First-principles data

Task: estimate the HSE06 + spin-orbit coupling result for electrons in CdGaSbTe (space group R3m).
Answer: highest power factor over relaxation time (with a coefficient of at least 100 microvolt per K, 300 K) 0.83 ×10¹⁰ W/(m K² s) and highest power factor over relaxation time (with a coefficient of at least 100 microvolt per K, 600 K) 2.7 ×10¹⁰ W/(m K² s)

Task: estimate the HSE06 + spin-orbit coupling result for electron carriers in La2GaN3 (space group #15).
Answer: Seebeck coefficient at 300 K (doping 1e+18 per cm³) -523 μV/K, Seebeck coefficient at 300 K (doping 1e+19 per cm³) -329 μV/K, Seebeck coefficient at 300 K (doping 1e+20 per cm³) -162 μV/K and Seebeck coefficient at 300 K (doping 1e+21 per cm³) -56 μV/K

Q: What does r2SCAN + spin-orbit coupling give for p-type carriers in cubic perovskite rubidium cadmium fluoride?
A: The Seebeck coefficient at 300 K (doping 1e+18 per cm³) is 698 μV/K, the Seebeck coefficient at 300 K (doping 1e+19 per cm³) is 500 μV/K, the Seebeck coefficient at 300 K (doping 1e+20 per cm³) is 301 μV/K and the Seebeck coefficient at 300 K (doping 1e+21 per cm³) is 108 μV/K.

Task: estimate the r2SCAN meta-GGA result for calcium stannate (space group #62).
Answer: isochoric specific heat at 298 K 0.474 J/(g K)

Task: estimate the r2SCAN+U result for ScAlCr2O6 (space group R3) (at 300 K).
Answer: lattice thermal conductivity 21 W/(m K), isotopically pure lattice thermal conductivity 21 W/(m K), lattice thermal conductivity in 100 nm grains 11 W/(m K), lattice thermal diffusivity 7.1 mm²/s, isochoric heat capacity 2.96 MJ/(m³ K) and heat capacity weighted anharmonic linewidth percent of frequency 0.84

Q: What does r2SCAN+U give for Sr2DyMoO6 (space group #14)?
A: The nearest neighbours (Mo–O) is 1.93 Å, the nearest neighbours (Dy–O) is 2.21 Å and the nearest neighbours (Sr–O) is 2.51 Å.

Q: What does r2SCAN meta-GGA give for orthorhombic bismuth tantalate?
A: The strongest infrared line is 523 cm-1, the strongest infrared line's intensity is 1690 km/mol, the total infrared intensity is 9693 km/mol and the highest polar longitudinal frequency is 766 cm-1.

Q: What does r2SCAN + spin-orbit coupling give for SbSiSe3 (space group R-3) (remark: The undoped crystal's own electrons and holes change the coefficient by 10 μV/K or more up to 10¹⁹ per cm³ at 900 K, and the second set's often at heavier doping and lower temperature too. Those values hang on the gap, and on giving electrons and holes the same relaxation time. r2SCAN usually makes a gap too narrow. HSE06 gives these bands a gap of 0.89 eV)?
A: The undoped conductivity over relaxation time (a, 600 K) is 0.0058 ×10¹⁸ per Ω m s, the undoped conductivity over relaxation time (a, 900 K) is 0.093 ×10¹⁸ per Ω m s, the undoped conductivity over relaxation time (c, 600 K) is 0.0041 ×10¹⁸ per Ω m s and the undoped conductivity over relaxation time (c, 900 K) is 0.070 ×10¹⁸ per Ω m s.

Task: estimate the r2SCAN+U and HSE06 result for AgBiNiF6 (space group P-31c) (remark: has imaginary modes).
Answer: electronic permittivity 2.65, refractive index 1.63, birefringence 0.099, reflectance below the gap 0.057, electronic polarisability 11.6 Å³ per formula unit and highest polar longitudinal frequency 454 cm-1

Task: estimate the r2SCAN meta-GGA result for hcp ruthenium (space group #194).
Answer: rms displacement at 298 K (Ru, c) 0.050 Å and rms displacement at 298 K (Ru, perpendicular to c) 0.048 Å

Task: estimate the r2SCAN meta-GGA result for calcium orthoborate (space group #167).
Answer: vibrational free energy (50 K) 89 meV/atom, vibrational free energy (100 K) 88 meV/atom, vibrational free energy (200 K) 80 meV/atom, vibrational free energy (298 K) 66 meV/atom, vibrational free energy (600 K) -9 meV/atom and vibrational free energy (1000 K) -161 meV/atom

Task: estimate the r2SCAN+rVV10 result for Hg2GeSiAs4 (space group #82) (at 300 kelvin).
Answer: lattice thermal conductivity 1.1 W/(m K), isotopically pure lattice thermal conductivity 1.1 W/(m K), lattice thermal conductivity in 100 nm grains 0.78 W/(m K), lattice thermal diffusivity 0.67 mm²/s, isochoric heat capacity 1.58 MJ/(m³ K) and heat capacity weighted anharmonic linewidth percent of frequency 2.8